Computed values

At the EAM (force field) level, MoW<sub>6</sub>Ta<sub>5</sub> (Immm, No. 71) (remark: without LO-TO splitting) shows a highest optical phonon frequency at Γ of 213 cm^-1.
According to vdW-DF3-opt2, Sn substituting for Cu (site 1 of 2) in Cu2ZnGeTe4 (I-4) (1 in 10) (remark: doubtful: it includes the strain energy of another functional's geometry) has a substitution energy of 1.1 eV.
At the GW (G0W0 from r²SCAN) level, lanthanum replacing scandium (LaSc) in AlScO<sub>3</sub> perovskite (Pnma, No. 62) (1 in 8) shows a calculated width of the largest electronic gap close to E<sub>F</sub> of 7.163 eV and a calculated energy gap between occupied and unoccupied states of 7.163 eV.
According to rVV10, HfSe<sub>2</sub> (C2/m, No. 12) has a directionally averaged hole effective mass (harmonic mean) of 0.309 mₑ, an isotropic shear modulus μ (Hill approximation) of 18.33 GPa, a polycrystalline Young's modulus (Hill) of 46.88 GPa and a ν<sub>VRH</sub> of 0.279.
According to PBEsol, PtFe<sub>5</sub>Pd (Cm, No. 8) (remark: doubtful: the cell and its end members may not have kept one structure) has a formation energy referenced to the C2/m phases of PdPt<sub>6</sub> and PdFe<sub>6</sub> of -41.65 meV/atom.
At the HSE06 level, a thin film exposing the (100) face of PtSr<sub>2</sub>Ba<sub>3</sub> (about 9 Å thick (on the ordered crystal's own axes), with La for the outermost Ba) shows a calculated E<sub>gap</sub> of 0.0 eV.
According to PBEsol+SOC, a PtU(001) slab (Cmcm, No. 63) (9.9 Å film) has a calculated E<sub>gap</sub> of 0.0 eV. Experimentally, bulk PtU (phase not stated) has a band gap of 0 eV (a metal, no gap).
At the LDA level, NiKCs<sub>3</sub>O<sub>4</sub> (Cm, No. 8) (remark: doubtful: it includes the strain energy of another functional's geometry) shows a formation energy referenced to the C2/m phases of Cs<sub>4</sub>NiO<sub>4</sub> and K<sub>4</sub>NiO<sub>4</sub> of 10.94 meV/atom.
At the HSE06 level, Ga4AlBN4Bi2 (Cm) shows a calculated E<sub>gap</sub> of 0.0 eV.
At the r2SCAN level, rubidium replacing barium (RbBa) in IrBa<sub>2</sub>O<sub>4</sub> (I4/mmm, No. 139) (1 in 10) shows a substitution energy of 3.1 eV.
According to r²SCAN+SOC, PdCa<sub>3</sub>Ba (Pm-3m, No. 221) has a density of states N(E) averaged over approximately E<sub>F</sub> ± 0.4 eV of 0.843 states/eV per atom.
At the PBEsol level, GaNiTlF<sub>6</sub> (P312, No. 149) shows an elastic stiffness c44 of 13.11 GPa, a largest atomic spin magnetic moment of 1.671 Bohr magnetons, a ν<sub>VRH</sub> of 0.334, a longitudinal wave speed c<sub>L</sub> in a polycrystal of 3.528 km s⁻¹, a transverse acoustic velocity v<sub>T</sub> in polycrystalline form of 1.762 km s⁻¹ and a Debye temperature from elastic constants of 234.3 K.
At the PBEsol level, a PdPtLa<sub>2</sub>(11-20) slab (R-3m, No. 166) (8.4 Å film) shows a specific surface energy of 1.1 J/m^2.
According to r2SCAN, a Ga<sub>2</sub>BaGe<sub>2</sub>(11-20) slab (P-3m1, No. 164) (10.8 Å film) has a density of states N(E) averaged over approximately E<sub>F</sub> ± 0.2 eV of 0.085 states/eV per atom.
At the SOGGA level, Au substituting for Rh in YRhBi2 (C2/m) (1 in 8) (remark: doubtful: the cells may differ in a second way, such as a distortion that only some of them made, so their differences needn't come from the stated change) shows a density of states N(E) averaged over approximately E<sub>F</sub> ± 0.4 eV of 0.549 states/eV per atom.
At the HISS+SOC level, a free-standing 2D crystal of ordered HfS<sub>1.5</sub>Te<sub>0.5</sub> (Pm, No. 6) (1 layer) (remark: doubtful: this k-mesh is coarse for a metal) shows an ionization potential of 5.5 eV.
According to PBEsol, Rh<sub>8</sub>ZrSb<sub>2</sub> (Immm, No. 71) has a bulk modulus of 203 GPa.
At the r²SCAN+D3(BJ) level, Co substituting for Ni in O1-NiO2 (P-3m1) (1 in 18) shows a total spin magnetic moment of the cell of 1 Bohr magnetons and a largest atomic spin magnetic moment of 0.844 Bohr magnetons.
At the optB86b-vdW level, VP<sub>4</sub> (C2/m, No. 12) (remark: doubtful: it includes the strain energy of another functional's geometry) shows a formation energy of -0.4 eV/atom.
At the MACE-MPA-0 (machine-learned potential) level, Ag substituting for Cu in Co7Cu (Fm-3m) (1 in 4) shows a substitution energy of 1.2 eV.
According to HSE06, TiNb<sub>2</sub>C<sub>3</sub> (C2/m, No. 12) has a density of states N(E) averaged over approximately E<sub>F</sub> ± 0.4 eV of 0.264 states/eV per atom.
At the AM05 level, aluminum replacing silicon (AlSi) (next to 3 Hf, 1 Si and 5 Ti) in Ti<sub>3</sub>Hf<sub>2</sub>Si<sub>4</sub> (P2<sub>1</sub>/c, No. 14) (12.5% Al) shows a density of states N(E) averaged over approximately E<sub>F</sub> ± 0.4 eV of 0.667 states/eV per atom.
According to MACE-MPA-0 (machine-learned potential), a neutral actinium vacancy defect (VAc) in AcOCl (P4/nmm, No. 129) (24-atom cell, from the pure elements) has an E<sub>f</sub> of 12.4 eV.
According to LDA, AlZrHf (P6<sub>3</sub>/mmc, No. 194) has a formation energy of -0.3 eV/atom.